DFT results

adsorbed COOH on the rhodium (211) surface already bearing 1.7 methylcyclopentadienyl groups per square nanometer, simulation cell of 1.78 nm² in the surface plane by rev-vdW-DF2 (remark: this method missed its lab check on clean surfaces; the layer has a lower arrangement that the search missed) -> formation energy (against H2O(g), CH4(g) and H2(g)) 0.82 eV
SiHI₂ adsorbed at 4.0 N(CH₃)₂ nm⁻² precoverage on the Si-terminated tetragonal WSi₂(112) surface, simulation cell of 1.24 nm² in the surface plane by r²SCAN+rVV10//rev-vdW-DF2 (remark: the same calculation in rev-vdW-DF2 missed its lab check on clean surfaces) -> formation energy (against HI(g), SiH4(g) and H2(g)) -1.80 eV
As vacancy near the Al₂O₃/Ga-terminated GaAs(001) interface, 4.7 Å into the GaAs from interface 1, the upper cation-terminated (001) face of GaAs against Al2O3, at a site bonded to 4 Ga, Fermi level at the VBM of GaAs, against grey As by HSE (remark: one site in one model; the defect moves or rebonds away from this site; not checked against measurements) -> formation energy (charge -2) 5.53 eV, formation energy (charge -3) 6.24 eV
interstitial O near the interface of Al2O3 on Si(001), 0.5 Å into the amorphous Al2O3 from interface 2, the lower (001) face of Si against Al2O3, bonded to 2 Si at charge 0, bonded to 3 Al at charge -2, Fermi level at the VBM of Si, against O2 molecules by HSE (remark: one site in one model; not converged with the cell's size; not checked against measurements) -> formation energy (charge 0) -2.16 eV
CHCCHCC adsorbed on Ir(100) by optB88-vdW//rev-vdW-DF2 (remark: the same calculation in rev-vdW-DF2 missed its lab check) -> formation energy (against CH4(g) and H2(g)) 5.26 eV
O vacancy capturing one H in amorphous In-Si-O (In:Si = 5:1), average over sites, Fermi energy at the conduction band bottom, with respect to ½O₂ and ½H₂ by HSE (remark: a learned potential made the glass; not checked against measurements; some of its traps are shallow in r2SCAN, and may ionise in a larger cell; at some sites another trap is over 1 eV lower) -> formation energy (charge -1) 4.90 eV
interstitial hydrogen near the interface between HfO₂ and Ge(001), 0.4 Å into the Ge from interface 2, the lower (001) face of Ge against HfO2, bonded to 1 O at charge +1, bonded to 1 O at charge -1, Fermi level at the VBM of Ge, against H2 molecules by HSE (remark: one site in one model; its rebonding leaves an atom further out short of a bond; not checked against measurements) -> formation energy (charge 0) 1.68 eV
V_N near the SiO₂/GaN(11̄00) interface, 0.5 Å into the GaN from interface 1, at a site bonded to 3 Ga + 1 Si, Fermi level at the VBM of GaN, against N2 molecules by HISS (remark: one site in one model; includes a wider rearrangement of the stack; the carrier is trapped on other atoms nearby; not checked against measurements) -> formation energy (charge 0) 4.10 eV
C-for-Si substitution in the near-interface region of the SiO₂/4H-SiC(112̄0) stack, 2.0 Å into the amorphous SiO2 from interface 2, at a site bonded to 1 C + 3 O, Fermi level at the VBM of 4H-SiC, against graphite and Si by r²SCAN (remark: one site in one model; includes a wider rearrangement of the stack; not converged with the cell's size; its depth differs with its charge; not checked against measurements) -> formation energy (charge -1) 9.36 eV
AlH(Me-amd) adsorbed on Al-terminated NiAl(100), Me-amd: N,N'-dimethylacetamidinate by rev-vdW-DF2 (remark: this method missed its lab check) -> formation energy (against Al(s), CH4(g), NH3(g) and H2(g)) 1.05 eV
Ge vacancy near the Ge/Si(001) interface with the Ge pseudomorphic, 4-fold Ge-coordinated site in Ge, 2.2 Å away from interface 1, EF = EV(Ge), μ from elemental Ge by r²SCAN (remark: one site in one model; not checked against measurements) -> formation energy (charge 0) 1.83 eV, formation energy (charge -1) 1.67 eV, formation energy (charge -2) 1.74 eV
CCHCH₂CHCCHCH₂CO on the (111) surface of platinum by r²SCAN+rVV10//rev-vdW-DF2 (remark: the same calculation in rev-vdW-DF2 missed its lab check) -> formation energy (against CH4(g), H2O(g) and H2(g)) 7.96 eV
Zr(CH3C(CH2)CH3)Cp2Cl adsorbed on Al-terminated D023-ZrAl3(110) by rev-vdW-DF2 (remark: this method missed its lab check) -> formation energy (against Zr(s), CH4(g), HCl(g) and H2(g)) 9.92 eV
atomic O on MeCp-precovered (1.9 nm⁻²) Ru(0001), simulation cell of 1.59 nm² in the surface plane by RPBE//rev-vdW-DF2 (remark: the same calculation in rev-vdW-DF2 missed its lab check on clean surfaces) -> formation energy (against H2O(g) and H2(g)) -0.15 eV
Sc(cyclo[CCHCHCHCH])CpCl adsorbed on Sc/Si-terminated ScSi(010) (axes c < a < b) by r²SCAN+rVV10//rev-vdW-DF2 (remark: the same calculation in rev-vdW-DF2 missed its lab check) -> formation energy (against Sc(s), CH4(g), HCl(g) and H2(g)) 6.09 eV
adsorbed SiH₃SiH₂ on Si-terminated Mo₃Si(110) carrying 5.9 pre-adsorbed I per nm², simulation cell of 1.35 nm² in the surface plane by optB88-vdW//rev-vdW-DF2 (remark: the same calculation in rev-vdW-DF2 missed its lab check on clean surfaces) -> formation energy (against SiH4(g) and H2(g)) 0.14 eV